Computed values

Formula  Space group  System  Functional  Remark  Result
rhombohedral Sn₃Si₄Ge₇  R3m, rhombohedral  ordered R3m structure with 29% unlike-atom pairs  PET-OMat-S (machine-learned potential)  -  enthalpy of formation 0.1 eV/atom
Fe2GaC  P-6m2  -3% biaxial strain in the (10-10) plane  DFT-HSE06  -  magnetic moment per atom 0.0 Bohr magnetons per atom
trigonal In₄Al₂N₅Sb  P3m1, trigonal  -  TPSS  -  mean density of states in a window of roughly ±0.4 eV centred on EF 0.135 states/eV per atom
rhombohedral Nb₂W₃  R-3m, rhombohedral  -  PET-OMAD-S (machine-learned potential)  -  cell volume per atom 16 A^3/atom
tetragonal MgCdHg₂Se₄  I-42m, tetragonal  +1% biaxial strain parallel to (110)  DFT-HSE06  -  strain component in the direction normal to (110) -0.916 %
orthorhombic LaCoIr  Imma, orthorhombic  under 20 GPa  DFT-HSE06  -  cell volume per atom 16 A^3/atom
monoclinic CuAgSbO₃  Pc, monoclinic  constrained to the CuAgBiO₃ lattice  DFT-r2SCAN  -  polycrystalline transverse sound velocity 1.651 km/s; Debye temperature ΘD from the average sound velocity 227.5 K
NbMoSiC3  P3m1  P3m1 order with 36% unlike pairs  DFT-r2SCAN  doubtful: a label or description may not fit the structure that was computed  mean density of states in a window of roughly ±0.4 eV centred on EF 0.460 states/eV per atom; E − E(P3m1 order, 14% unlike pairs) 5.839 meV/atom